DFT results

When tetragonal F<sub>4</sub>O<sub>2</sub>Rb<sub>2</sub>Te (space group I4/m) is calculated with DFT-PBEsol (remark: doubtful), the hole mass (harmonic mean over directions) is 5.154 m_e.
We ran DFT-r2SCAN on cubic K2TeBr6 (space group Fm-3m) (-1% uniaxial strain along [001]) (remark: doubtful) and found that its hole mass (harmonic mean over directions) is 1.469 m_e.
When SiH4 (space group I-43m) (-2.4% biaxial strain in the (111) plane) is calculated with optPBE-vdW (remark: doubtful), the hole mass (harmonic mean over directions) is 1.425 m_e.
We ran rSCAN on PdPtSe2O6 (space group P-1) (-3% uniaxial strain along [001], other dimensions held) and found that its hole mass (harmonic mean over directions) is 1.996 m_e.
When cubic C<sub>2</sub>N<sub>4</sub>Si (space group Pn-3m) (+2% biaxial strain in the (001) plane) is calculated with WC (remark: doubtful), the hole mass (harmonic mean over directions) is 0.850 m_e.
When monoclinic Hf<sub>2</sub>O<sub>8</sub>SiSn (space group P2/m) is calculated with MS1, the hole mass (harmonic mean over directions) is 1.910 m_e.
When trigonal RhC<sub>6</sub>N<sub>6</sub>H<sub>3</sub> (space group P-31m) (+2.4% biaxial strain in the (0001) plane, other dimensions held) is calculated with DFT-r2SCAN, the hole mass (harmonic mean over directions) is 2.833 m_e, the energy relative to the unstrained cell is 4.895 meV/atom and the mean in-plane stress, positive in tension is 2.367 GPa.
We ran HSE06+D3 on orthorhombic carbon monoxide (space group Pnma) (remark: doubtful) and found that its hole mass (harmonic mean over directions) is 5.231 m_e.
When chalcopyrite silver gallium telluride (+1.5% biaxial strain in the (001) plane) is calculated with MS-PBEl, the hole mass (harmonic mean over directions) is 0.118 m_e.
We ran DFT-PBEsol on orthorhombic-I zirconia (+1.6% biaxial strain in the (001) plane) and found that its hole mass (harmonic mean over directions) is 1.756 m_e, its energy relative to the unstrained cell is 6.419 meV/atom and its mean in-plane stress, positive in tension is 6.065 GPa.
When cubic BaBiNaO<sub>6</sub>Ti (space group F-43m) (+0.5% biaxial strain in the (001) plane) is calculated with SCAN+rVV10 (remark: doubtful), the hole mass (harmonic mean over directions) is 1.328 m_e.
When triclinic C<sub>2</sub>INO (space group P-1) is calculated with MGGAC, the hole mass (harmonic mean over directions) is 1.737 m_e.
We ran r2SCAN+D3(BJ) on rhombohedral Ga<sub>2</sub>SSe (space group R3m) (+1% biaxial strain in the (0001) plane) and found that its hole mass (harmonic mean over directions) is 0.385 m_e, its energy relative to the unstrained cell is 1.797 meV/atom and its mean in-plane stress, positive in tension is 1.340 GPa.
When ZnS (space group P3m1) is calculated with DFT-r2SCAN, the hole mass (harmonic mean over directions) is 0.427 m_e. In the lab, ZnS (phase not stated) shows a hole mass of 0.59 m_e.
We ran DFT (LDA) on monoclinic hafnium trisulfide (space group P2<sub>1</sub>/m) (-3% uniaxial strain along [100]) and found that its hole mass (harmonic mean over directions) is 0.704 m_e, its energy relative to the unstrained cell is 7.630 meV/atom and its uniaxial stress, positive in tension is -4.469 GPa.
When orthorhombic CH<sub>2</sub>ClI (space group Pna2<sub>1</sub>) (at 4 GPa) is calculated with PBEsol+D3(BJ), the hole mass (harmonic mean over directions) is 1.325 m_e.